Simulation summary

Tl₂Cu₂Zr₃Se₈ in C2/m, No. 12 by DD-r2SCANH with spin-orbit coupling => energy by which the lowest direct gap exceeds the band gap with the DD-r2SCANH functional 0.10 eV
PtGeSe in Pca2₁, No. 29 by DD-r2SCANH with spin-orbit coupling => energy by which the lowest direct gap exceeds the band gap with the DD-r2SCANH functional 0.53 eV
HfSi2O6 in C2/c by DD-r2SCANH with spin-orbit coupling => energy by which the lowest direct gap exceeds the band gap with the DD-r2SCANH functional 0.03 eV
YCuW₂O₈ in P2/c, No. 13 by DD-r2SCANH with spin-orbit coupling => energy by which the lowest direct gap exceeds the band gap with the DD-r2SCANH functional 0.13 eV
CuPt-ordered Ga₀.₅Al₀.₅As in R3m, No. 160 by DD-r2SCANH with spin-orbit coupling => energy by which the lowest direct gap exceeds the band gap with the DD-r2SCANH functional 0.00 eV
K(HF)(H₂PO₄) in P2₁/c, No. 14 by DD-r2SCANH => energy by which the lowest direct gap exceeds the band gap with the DD-r2SCANH functional 0.00 eV
Mg2Ga2Se3S2 in P-3m1 by DD-r2SCANH with spin-orbit coupling => energy by which the lowest direct gap exceeds the band gap with the DD-r2SCANH functional 0.00 eV
V₂O₃(SeO₄)₂ in C2/c, No. 15 by DD-r2SCANH with spin-orbit coupling => energy by which the lowest direct gap exceeds the band gap with the DD-r2SCANH functional 0.00 eV
Bi₃SbS₆ in P2₁/m, No. 11 by DD-r2SCANH with spin-orbit coupling => energy by which the lowest direct gap exceeds the band gap with the DD-r2SCANH functional 0.08 eV
KSCN in Pbcm, No. 57 by DD-r2SCANH => energy by which the lowest direct gap exceeds the band gap with the DD-r2SCANH functional 0.05 eV
Ag2Al2Te3S in C2 by DD-r2SCANH with spin-orbit coupling => energy by which the lowest direct gap exceeds the band gap with the DD-r2SCANH functional 0.00 eV
Ca₄ZnO₅ in I4, No. 79 by DD-r2SCANH with spin-orbit coupling => energy by which the lowest direct gap exceeds the band gap with the DD-r2SCANH functional 0.04 eV